DFT results

When the (010) facet of Ti$_8$BaO$_{16}$ [P-1] (terminated by a half-occupied layer of Ba, with 2 O beneath, from the bulk band edges) is calculated with HSE06, the electron affinity is 2.7 eV. When the (011) facet of ZrBa$_4$N$_4$ [P-1] (Ba-terminated, with Ba and N beneath, from the bulk band edges) is calculated with r2SCAN (remark: The ionisation energy lies outside the usual range, so it may be wrong), the electron affinity is 0.4 eV. We ran HSE06 on the (001) facet of Pd$_3$CaBa$_2$O$_6$ [Fmmm] (terminated by a half-occupied layer of Ba, with 2 O beneath, from the bulk band edges) and found that its electron affinity is -0.1 eV. We ran HSE06 on the (101) facet of CoPO$_3$F·3H$_2$O [P-1] (O-terminated, with FH beneath, from the bulk band edges) and found that its electron affinity is 2.1 eV. When the (111) facet of double perovskite LuBa$_2$SbO$_6$ (terminated by a half-occupied layer of Lu, with BaO$_3$ beneath, from the bulk band edges) is calculated with r2SCAN, the electron affinity is -1.0 eV. When the (011) facet of γ-TeO$_2$ (Te-terminated, with 2 O beneath, from the bulk band edges) is calculated with HSE06, the electron affinity is 2.7 eV. We ran r²SCAN+U on the (110) facet of low-temperature 4H-MnSrO$_3$ (Sr-terminated, with O beneath, from the bulk band edges) and found that its electron affinity is 2.6 eV. When the (101) facet of stannite-type InZn$_2$CuS$_4$ (terminated by a half-occupied layer of Cu, with S beneath, from the bulk band edges) is calculated with r2SCAN, the electron affinity is 4.4 eV. When the (011) surface of Tl3PS4 [Pnma] (ending in S over S, from the bulk band edges) is calculated with HSE06, the electron affinity is 3.1 eV. When the (100) facet of B1 CdS (CdS-terminated, with CdS beneath, from the bulk band edges) is calculated with r2SCAN, the electron affinity is 4.7 eV. Measurements on CdS (P63mc) find an electron affinity of 4.5 eV (approximate value). We ran r2SCAN on the (110) facet of CdAg$_2$SiSeS$_3$ [Cm] (terminated by a half-occupied layer of Se, with Ag beneath, from the bulk band edges) and found that its electron affinity is 5.0 eV. When the (001) facet of ZnBeSi$_2$As$_4$ [I-4] (terminated by a half-occupied layer of As, with ZnSi beneath, from the bulk band edges) is calculated with r2SCAN, the electron affinity is 4.0 eV. When the (100) facet of PdNa$_2$Cl$_4$ [P4/ncc] (Cl-terminated, with Na beneath, from the bulk band edges) is calculated with HSE06, the electron affinity is 3.4 eV. When the (130) facet of CuLa$_2$CsSe$_4$ [Cmcm] (terminated by a half-occupied layer of Cu, with Cs beneath, from the bulk band edges) is calculated with HSE06, the electron affinity is 2.9 eV. When the (102) facet of ZrHf$_3$O$_8$ [P-1] (terminated by 4 O, with 2 O beneath, from the bulk band edges) is calculated with HSE06, the electron affinity is 1.4 eV. When the (121) facet of Sr$_3$AsN [Pnma] (terminated by 4 Sr, with Sr beneath, from the bulk band edges) is calculated with HSE06 (remark: The ionisation energy lies outside the usual range, so it may be wrong), the electron affinity is 0.3 eV. We ran r²SCAN+rVV10 on the (-111) facet of SnAg$_2$BaTeSe$_3$ [P1] (TeSe-terminated, with BaAg beneath, from the bulk band edges) and found that its electron affinity is 4.2 eV. We ran r²SCAN+rVV10 on the (103) surface of AuInSe2 [I-42m] (ending in Se over In, from the bulk band edges) and found that its electron affinity is 4.2 eV. When the (001) facet of ScAsSe [Pnma] (Sc-terminated, with Se beneath, from the bulk band edges) is calculated with HSE06, the electron affinity is 4.8 eV. When the (001) facet of kyanite (Al$_2$SiO$_5$) (terminated by 2 O, with Al and O beneath, from the bulk band edges) is calculated with r2SCAN, the electron affinity is 1.5 eV. When the (0001) facet of BaZnCO$_3$F$_2$ [P6$_3$/m] (ZnCO$_3$-terminated, with F beneath, from the bulk band edges) is calculated with HSE06, the electron affinity is 0.8 eV. When the (103) surface of Cu2MgSnTe4 [I-4] (ending in Cu over Te and Mg, from the bulk band edges) is calculated with r²SCAN+rVV10, the electron affinity is 5.0 eV. When the (100) facet of CaLi$_2$GeO$_4$ [I-42m] (terminated by 2 O, with Li$_2$CaGe beneath, from the bulk band edges) is calculated with r2SCAN, the electron affinity is 2.9 eV. We ran HSE06 on the (010) facet of Tl$_2$MnF$_5$·H$_2$O [Cmcm] (O-terminated, with 2 H, 2 F, 2 Tl and Mn$_2$F$_6$ beneath, from the bulk band edges) and found that its electron affinity is 4.2 eV.